First-principles data

crystal & space group & case & functional & remark & ⁶⁹Ga isotropic hyperfine coupling [MHz] & b(⁶⁹Ga) (axial hf term, A∥ = a + 2b) [MHz] \\
\hline
wurtzite GaN & P63mc & Sc on Ga's site next to a vacancy of Ga, charge 0, spin 3/2, about Cs symmetry, nucleus: Ga with 4 N at 1.93 to 1.95 Å, 1.93 Å from the atom with the most spin, mean of 2 alike & HSE & the isotropic part lacks core polarization & -33.4 & 0.26 \\